Task: estimate the r2SCAN with a full core hole result for an O atom (neighbours Ga at 1.83 Å (which has 4 O), Ga at 1.84 Å (4 O), Zn at 2.03 Å (4 O)) in amorphous InGaZnO4 of low density (4.75 g/cm³) (defect-free, quenched sample 2, 1 eV broadening, energy scale calibrated to ZnO's measured peak) (remark: not checked against measurements; a learned potential made the glass).
Answer: cross-section at the top of the only O K-edge NEXAFS peak 1.33 Mb